Simulation summary

According to r2SCAN+rVV10, LiLaTe2 [R-3m] has a bulk modulus B of 33 GPa.

According to DFT-LDA, aluminum nitride has a bulk modulus B of 211 GPa. Measurements on it find a bulk modulus of 220 GPa (wurtzite).

According to r2SCAN meta-GGA, magnesium heptaboride [Imma] has a bulk modulus B of 190 GPa.

According to r2SCAN meta-GGA, SmScO3 [Pnma] has a bulk modulus B of 177 GPa.

According to r2SCAN meta-GGA, SrPb5Be24Hf6O42 [P31m] has a bulk modulus B of 198 GPa.

According to r2SCAN meta-GGA, La2BeSiO2 [P6_3/mmc] has a bulk modulus B of 99 GPa.

According to r2SCAN meta-GGA, Sc16Ge11Bi [P-4] has a bulk modulus B of 85 GPa.

At the r2SCAN meta-GGA level, BeAl2Si2O8 [I41/acd] shows a bulk modulus B of 223 GPa.

At the r2SCAN meta-GGA level, actinium sulfide [Pnma] shows a bulk modulus B of 68 GPa.

According to r2SCAN meta-GGA, Nd4Sm2O9 [C2/m] has a bulk modulus B of 140 GPa.

At the r2SCAN+D4 level, Al2Ge2Te5 [P-3m1] shows a bulk modulus B of 29 GPa.

At the r2SCAN meta-GGA level, Li17Zr9N18 [P3m1] shows a bulk modulus B of 143 GPa.

At the DFT (PBEsol) level, clathrate-I Ge15P8Te4 shows a bulk modulus B of 79 GPa.

At the r2SCAN meta-GGA level, Ni2GaSi [P-6m2] shows a bulk modulus B of 167 GPa.

At the r2SCAN meta-GGA level, Au2Ti7N6 [P-3m1] shows a bulk modulus B of 233 GPa.

According to r2SCAN+rVV10, magnesium indium telluride [R-3m] has a bulk modulus B of 27 GPa.